First-principles data

B3LYP-D4/C-PCM with no outer waters gives [SiO(OH)3]⁻ in aqueous solution (tetrahedral shape, 2S + 1 = 1) a harmonic frequency of the highest-energy normal mode of 3828 cm-1.
ωB97X-D3(BJ) gives gaseous CaMe⁺ (singlet, cation of: methylcalcium) a q_Hirshfeld(Ca) of 1.28 e and a methyl ligand Hirshfeld charge q(Me) of -0.28 e.
PBEsol on rescaled r²SCAN geometries gives cleavage on the (01-12) plane of Ru (ruthenium) (space group #194) (cut across the 0.53 Å interlayer gap) (remark: not checked against measurements) an ideal work of separation to form two surfaces relaxed with (1×1) periodicity of 7.14 J/m^2, an unrelaxed work of separation (both surfaces combined) of 7.49 J/m^2 and a maximum traction under rigid separation (estimated at the r2SCAN peak-traction opening) of 45.6 GPa.
scalar-relativistic r²SCAN predicts that an isolated pair of neutral Li and Co atoms (lowest electronic state found, positive if the Co end is positive) has a μ(R = 0.07 Å) of 1.40 D, a μ(R = 0.1 Å) of 1.62 D, a μ(R = 0.125 Å) of 1.71 D, a μ(R = 0.15 Å) of 1.75 D, a μ(R = 0.2 Å) of 1.80 D and a μ(R = 0.25 Å) of 1.89 D.
transition-state theory on HSE06-D3(BJ)//r²SCAN+rVV10 predicts that the reaction BuCCH → C6H9* + H* (by C-H scission; BuCCH = 1-hexyne) on OH-terminated amorphous HfO2 (6.7 OH nm⁻²) (1.19 nm² supercell, gas pressure 10 Pa) (remark: r2SCAN+rVV10 missed its lab check on sticking probabilities; one patch of a glass that a learned potential made; the product can fall back, so it assumes a further step that takes 1 s; with estimated vibrations) has a log10 of the site-normalized net reaction rate in s⁻¹ at 150 °C, with competing channels neglected of -11.1, a log10 of the site-normalized net reaction rate in s⁻¹ at 250 °C, with competing channels neglected of -11.7, a log10 of the site-normalized net reaction rate in s⁻¹ at 350 °C, with competing channels neglected of -12.2 and a log10 of the site-normalized net reaction rate in s⁻¹ at 450 °C, with competing channels neglected of -12.6.
HSE06-D3(BJ)//r²SCAN+rVV10 with a CCSD(T) cluster correction gives the reaction F* + H* → HF(g) (recombinative desorption) at the two atoms of one dimer (Si-F and Si-H) on otherwise H-covered Si(001)-2×1 (2.36 nm² cell) (remark: not checked against measurements) a ΔE_rxn (to separated products) of 3.14 eV, a reaction energy (to the adsorbed products, before desorption) of 2.95 eV and a desorption energy of the gaseous byproduct of 0.19 eV.
r2SCAN gives a Mo vacancy in a stack of amorphous Al2O3 between Mo(110) electrodes (interface 1, electrode-side interfacial plane, coordination 3 Al + 10 Mo, 8.9×10^13 cm^-2) (remark: one site in one model; the defect moves or rebonds away from this site) a shortest Mo-Mo distance across the vacancy of 2.60 Å.
r²SCAN+rVV10 gives polar orthorhombic (Pca21) HfO2 with Si on 12.5% of the cation sites, with the dopants filling adjacent cation planes in turn, normal to the polar phase's a axis (stress-free, Hf28Si4O64 cell) a one third of the trace of the static dielectric tensor at fixed strain of 21.8, a static dielectric constant along the long a axis at fixed strain of 18.1, a low-frequency dielectric constant along [010], clamped cell of 22.8 and an ε33^S (static, polar axis c) of 24.4.
HSE06 gives an O self-interstitial (O_i) in c-indium oxide (charge -1, spin 1/2, about C1 symmetry, nucleus: In with 7 O at 2.18 to 2.43 Å, 2.43 Å from the atom with the most spin) (remark: this charge is never the stable one; the isotropic part lacks core polarization) a ¹¹⁵In HFC tensor principal value closest to zero of -47.0 MHz, an intermediate-magnitude principal value of the ¹¹⁵In hyperfine tensor of -47.3 MHz and an A(¹¹⁵In) principal value (largest in magnitude) of -50.2 MHz.
HSE06 on r²SCAN geometries gives a Zn atom (bonded to 4 O; 3.70 Å from the defect) at an O vacancy holding two H (charge +2; as one H on metal and a hydroxyl; the missing O was bonded to 2 In and 1 Zn; nearest metals Zn at 1.9 Å, In at 2.0 Å, In at 2.3 Å, In at 3.2 Å and In at 3.4 Å) in amorphous In-Zn oxide (In:Zn = 1:1) (remark: such values missed their lab check; a learned potential made the glass) an electric quadrupole interaction constant C_Q(⁶⁷Zn) of 31.3 MHz.
HSE06 on r²SCAN+rVV10 geometries predicts that a polar o-phase (Pca21) Hf0.5Zr0.5O2 (111) film with 2 layers of metal ions and vacuum on both sides (Ps along c, interleaved Hf and Zr atomic layers, each surface carrying 4 H2O and the positive one donating 1 H⁺ to the negative one, counts per 45 Å² cell) (remark: this method missed its lab check; some molecules are loosely bound and turn easily; sensitive to the arrangement of H; the k-mesh can miss a band edge) has an ionisation energy from the bulk band edge (polarisation's positive face) of 6.92 eV and an ionisation energy I from bulk Ev at the surface with negative bound charge of 5.86 eV.
r²SCAN + harmonic transition-state theory predicts that oxygen vacancy near the a-Al2O3/a-In3GaZn2O8 interface (0.4 Å into the amorphous Al2O3 from interface 2, total charge +1, reaction: H in the O vacancy → the vacancy + H on a nearby anion) (remark: one path at one site in one model; only H's modes are counted; no tunnelling; not checked against measurements) has a KIE (kH/kD) of the forward reaction at 125 °C of 2.1 and a KIE (kH/kD) of the forward reaction at 400 °C of 1.7.
transition-state theory on ωB97M-V//r²SCAN+rVV10 gives the reaction O-H* + HfCl4 → O-HfCl3* + HCl (first ligand exchange) on dried amorphous SiO2, with strained, exposed Si and 1.4 free OH per nm² (surface cell area 1.45 nm²) (remark: r2SCAN+rVV10 missed its lab check on barriers; a higher saddle may lie on the way; a lower path may exist; one patch of a glass that a learned potential made) a log10 of the gas-surface reaction rate in s⁻¹ per free site at a reactant gas pressure of 1 Torr and 300 °C of 3.6, a log10 of the gas-surface reaction rate in s⁻¹ per free site at a reactant gas pressure of 1 Torr and 400 °C of 3.2, a log10 of the rate constant in s⁻¹ from the adsorbed state at 100 °C of 0.5, a log10 of the rate constant in s⁻¹ from the adsorbed state at 200 °C of 3.1, a log10 of the rate constant in s⁻¹ from the adsorbed state at 300 °C of 4.8 and a log10 of the rate constant in s⁻¹ from the adsorbed state at 400 °C of 6.0.
ωB97X-D3(BJ) gives gaseous TiI2⁻ (quartet, anion of: titanium diiodide) (remark: a ground state's spin is unsure) a centre-to-ligand Ti–I distance of 2.715 Å and an iodine–titanium–iodine angle of 180 deg.
r²SCAN ΔSCF gives the C-N pair (C_Ge–N_Ge) in diamond-cubic germanium (space group #227) (at the measured lattice, charge -1, atom: Ge with 1 N at 1.94 Å and 3 Ge at 2.46 to 2.52 Å, 1.9 Å from the defect) (remark: such values missed their lab check; one k-point can split like atoms by about 0.3 eV) a Ge 2p core-level shift (CLS) referenced to the ideal bulk crystal of 0.30 eV, an initial-state contribution to the Ge 2p core-level shift relative to the perfect crystal of 0.16 eV and a ΔEB(Ge 2p) due to final-state effects (vs. the pristine host) of 0.14 eV.
optB86b-vdW gives a bilayer of GaSe-type Ga2SSe (Se-Ga-Ga-S from the bottom) on H-MoTe2 in AbA CaaC stacking (site letters run upward, cations lowercase and anions uppercase, layers constrained to equal in-plane lattice constants) (remark: not checked against measurements) a VBM relative to the vacuum level above of -5.314 eV and an E_CBM − E_vac (top side) of -4.344 eV.